{"compound": "clean Si(001)-2×1, with its top layer of P", "system": "neutral In atom on Si's site, 2.36 nm² cell", "method": "rev-vdW-DF2//r2SCAN+rVV10", "remark": "r2SCAN+rVV10 missed its lab check", "second-layer segregation energy relative to the ninth layer, negative if favourable [eV]": -1.13, "segregation energy from the ninth atomic layer to the third atomic layer (between the dimer rows), negative if favorable [eV]": -0.77, "segregation energy from the ninth atomic layer to the fourth atomic layer (between the dimer rows), negative if favorable [eV]": -0.51, "E(layer 4, under a dimer row) − E(layer 9), negative if favorable [eV]": 0.26, "ΔE_seg, 9th-to-6th-layer, negative = favorable [eV]": -0.06}
{"compound": "amorphous In-Zn oxide (In:Zn = 2:1)", "system": "O atom (bonded to 3 In and 1 Zn; 2.83 Å from the defect) at an O vacancy holding one H (charge +1; as H on metal; the missing O was bonded to 3 In; nearest metals In at 2.0 Å, In at 2.3 Å, In at 3.4 Å, In at 3.6 Å and In at 3.8 Å)", "method": "r2SCAN", "remark": "not checked against measurements; a learned potential made the glass; without the cell's charged background, about 0.2 eV higher per unit of positive charge; with the core hole its sign may differ", "initial-state ΔBE(O 1s) vs. the O mean in the defect-free film [eV]": -0.13, "initial-state contribution to the O 1s binding energy shift, referenced to the same atom with no defect present [eV]": -0.01}
{"compound": "gaseous GaF2I", "system": "name: difluoroiodogallium", "method": "G0W0@ωB97X-D3(BJ)//ωB97X-D3(BJ)", "remark": "not checked against measurements", "BE of occupied level 8 (levels counted from the highest, degeneracies grouped) [eV]": 28.4, "BE of occupied level 9 (levels counted from the highest, degeneracies grouped) [eV]": 36.2}
{"compound": "a-Si2N2O slab carrying 1.7 NH2, 3.4 OH and 3.4 NH per nm² of surface", "system": "etch step (*N)(*O)2Si(NH2) + HF(g) + NH3(g) → (*O)2SiF(NH2) + *NH + NH3(g) (HF breaking the Si-N back bond, with NH3 as the proton's relay), fourfold-coordinated Si, initially 1.63/1.64 Å from its O neighbors and 1.71/1.72 Å from its N neighbors, 1.72 Å bond dissociates, 1.18 nm² simulation cell", "method": "transition-state theory on r2SCAN+rVV10", "remark": "this method missed its lab check on barriers; a higher saddle may lie on the way; a proton is already shared or passed in the adsorbed state; its edge-sharing tetrahedra may be unusually reactive; one patch of a glass that a learned potential made; one site of one small amorphous model; other bonds change too; the surface is metastable, as it has a lower form", "decadic logarithm of the barrier-crossing rate constant in s⁻¹ from the adsorbed state at 25 °C": -7.5, "decadic logarithm of the barrier-crossing rate constant in s⁻¹ from the adsorbed state at 250 °C": 1.5, "decadic logarithm of the barrier-crossing rate constant in s⁻¹ from the adsorbed state at 600 °C": 6.4}
{"compound": "sapphire (alumina)", "system": "Zn–H defect pair (Zn(Al)–H(i)), spin state with total moment 2 μB for defect charge +2 and 1 μB for defect charge +1", "method": "DD-r2SCAN", "remark": "it has rearranged away from the named sites", "generalised configuration coordinate offset ΔQ between the +2 and +1 charge states [amu^½ Å]": 6.31, "largest atomic displacement between the +2 and +1 charge states [Å]": 0.74}
{"compound": "amorphous Ga-Zn mixed oxide with a molar Ga-to-Zn ratio of 2:1", "system": "Zn atom (bonded to 4 O; to 5 O without the defect; 2.45 Å from the defect) at an O vacancy with one H 2.5 Å away (charge -1; as H on metal; the missing O was bonded to 2 Ga and 2 Zn; the metals nearest to the vacant site are Zn at 1.6 Å, Ga at 2.1 Å, Ga at 2.2 Å, Zn at 2.4 Å and Ga at 3.6 Å)", "method": "LAK on r2SCAN geometries", "remark": "such values missed their lab check; a learned potential made the glass; metals trap two of the electrons", "⁶⁷Zn NQCC (C_Q) [MHz]": -24.5}
{"compound": "hydroxylated monoclinic HfO2(-111), with 2.3 terminal OH and 2.3 bridging OH per nm²", "system": "intact adsorbed Ti(OMe)4, coverage 0.76 per nm²", "method": "r2SCAN on r2SCAN+rVV10 geometries", "remark": "a bond of the surface opens", "adsorption-induced vacuum level shift ΔE_vac (relative to the surface without adsorbate) [eV]": -1.24}
{"compound": "adsorbate-free anatase TiO2(101)", "system": "ordered monolayer of the carboxylic acid C12H24O3 (R-COOH → RCOO* + H*, R = 11-hydroxyundecyl, H* on a surface anion), 5.17 molecules/nm², 2 per cell", "method": "BEEF-vdW on rev-vdW-DF2 geometries", "remark": "this kind of calculation missed its lab check; such changes were mostly too negative", "coating-induced vacuum level shift without band bending [eV]": 0.00}